First-principles data

compound; symmetry; case; method; result
B₅CSm; P4mm, no. 99; +0.5% (001) biaxial strain; DFT (PBEsol); calculated bandgap energy 0.00 eV
barium fluosilicate (BaSiF₆); R3̄, no. 148; cell parameters taken from SrSiF₆; sX-LDA; "onset energy of strong light absorption (abs. coeff. 10/μm) 10.97 eV; reflectance R at λ = 589 nm 3.048 %; n(589 nm) 1.423; optical constant k at λ = 589 nm 0.000; n(193 nm) 1.477; optical constant k at λ = 193 nm 0.000"
ordered Hf₁.₅Zr₀.₅CTe; P3m1, no. 156; -; rSCAN; DOS within ~0.2 eV of EF 0.214 states/eV per atom
NiPt₂Si₃Ti₃; P3m1, no. 156; -; hybrid DFT (HSE06); "calculated smallest direct gap 1.806 eV; directionally averaged hole effective mass (harmonic mean) 0.842 m0"